DFT results

Task: estimate the DD-RSH-CAM result for In on Ga's site in Ga3AlP4 (P-43m) (an ordered alloy).
Answer: shortest In–P separation, defect charge 0 2.49 Å and In off-site displacement, q = 0 0.00 Å